At the DFT (r2SCAN) level, Cl_{i} diffusion in TiAl3 (space group I4/mmm, No. 139) (highest saddle point for 3D diffusion, Cl coordinated by 3 Al and 2 Ti, host Al displaced from lattice sites) shows a d_min(Cl-Al) of 2.10 angstrom, a d_min(Cl-Ti) of 2.43 angstrom and a Cl–vacancy distance (vacancy on the nearest ideal Al site) of 1.35 angstrom.
According to DFT (r2SCAN), Cl at an interstitial site in RhAl (space group Pm-3m, No. 221) (Cl at its preferred site, with 2 Al and 4 Rh in its coordination shell) has a d_min(Cl-Al) of 2.10 angstrom, a d_min(Cl-Rh) of 2.20 angstrom and a Cl offset from the nearest ideal Al position of 1.61 angstrom.